Simulation summary

dimerized Ge(100)-(2×1) slab with one Ge–SH and one Ge–H bond per dimer (all Ge–SH on the same side of the row), band of the bend of GeH bonded to three Ge (8 modes per cell), simulation cell of 1.3 nm² by r²SCAN+rVV10 -> intensity-weighted band centre (harmonic) 548 cm-1, harmonic freq. (deuterated, H → D) 392 cm-1
O + Zn system (two neutral atoms in free space), state: lowest found, energy reference: free atoms by scalar-relativistic PBE0 (remark: not checked against measurements) -> interaction energy at a separation of 0.125 Å 11405.9 eV, interaction energy at a separation of 0.15 Å 8209.5 eV, interaction energy at a separation of 0.2 Å 4651.3 eV, interaction energy at a separation of 0.25 Å 2906.7 eV, interaction energy at a separation of 0.3 Å 1958.1 eV, interaction energy at a separation of 0.35 Å 1351.3 eV
SiHI–NiSi(010) adsorption system (nickel/silicon surface termination, Miller indices in the b < a < c setting) by rev-vdW-DF2 (remark: this method missed its lab check) -> reaction energy to form it from the gases SiH4, HI and H2 -2.08 eV
Ti-doped antipolar orthorhombic Pbca HfO2 with 6.25% of the cation sites occupied by Ti, epitaxially strained to the (001) plane of the polar phase at +3% biaxial strain, in its own lowest-energy orientation, single Hf30Ti2O64 SQS by r²SCAN (remark: not checked against measurements) -> theoretical band gap (counting any defect levels) 3.2 eV
clean (0001) surface of ruthenium, reaction HfI4 → HfI4* (between the inhibitors) at a full inhibitor layer of butanal (bound by butanal → C4H7O* + ½ H2; 3.8 per nm²), A = 1.57 nm², P = 10 Pa by transition-state theory on optB88-vdW//r²SCAN+rVV10 (remark: not checked against measurements; from a constrained structure, not a true saddle; the inhibitors move aside, over an unknown barrier; the top may be a constrained point on the way into the layer; with estimated vibrations) -> log10 of the net rate per site in s⁻¹ at 150 °C, ignoring competing reactions 3.0, log10 of the net rate per site in s⁻¹ at 250 °C, ignoring competing reactions 2.1, log10 of the net rate per site in s⁻¹ at 350 °C, ignoring competing reactions 1.4
Rh5Ge3 (Pbam, orthorhombic), r2SCAN-optimized geometry with lattice parameters c < a < b by HSE06 + Boltzmann transport with a constant relaxation time (remark: the same calculation in r2SCAN missed its lab check on Hall coefficients for a constant mean free path; a component's sign depends on the scattering that is assumed) -> ordinary low-field Hall coefficient RH for B ∥ a at 295 K (negative for electrons) 0.229 ×10⁻¹⁰ m³/C, initial slope dρ_H/dB of the ordinary Hall resistivity for B ∥ b at 295 K (negative if electron-like) 1.51 ×10⁻¹⁰ m³/C, low-field ordinary Hall coeff. (295 K, B ∥ c, n-type negative) 2.11 ×10⁻¹⁰ m³/C, ordinary RH at 295 K (low-field limit, directional average, negative if electron-like) 1.28 ×10⁻¹⁰ m³/C
rutile SnO2 (P42/mnm), Hf on Sn's site, neutral, 1e20 defects/cm³ by r²SCAN + T-matrix and Boltzmann transport (remark: this method missed its lab check) -> mean phonon scattering rate at 1.5 THz due solely to defect-induced IFC changes 0.11 ns⁻¹, mean phonon scattering rate at 2 THz due solely to defect-induced IFC changes 0.53 ns⁻¹, mean phonon scattering rate at 3 THz due solely to defect-induced IFC changes 34 ns⁻¹, mean phonon scattering rate at 4 THz due solely to defect-induced IFC changes 18 ns⁻¹, mean phonon scattering rate at 6 THz due solely to defect-induced IFC changes 7.3 ns⁻¹, mean phonon scattering rate at 8 THz due solely to defect-induced IFC changes 22 ns⁻¹
non-crystalline SiCN hydrogenated to 39 at.% H (cell formula Si36N22C28H54), reaction Si-C + H2S → Si-SH + H-C of one molecule with one Si-C bond, at one 1.89 Å bond picked for a low transition state and for a low product, with the attacked Si bonded to 1 H, 1 N and 2 C, and the leaving C to 1 H and 3 Si at angles of 90°, 110° and 146° to the bond, at the transition state by r²SCAN+rVV10 (remark: the glass is a bond-switching model) -> Bader charge on the attacked Si atom 2.64 e, net atomic charge of the leaving C from Bader analysis -1.55 e, AIM charge on the sulfur atom from the reactant molecule -0.55 e, Bader charge of the transferred hydrogen 0.17 e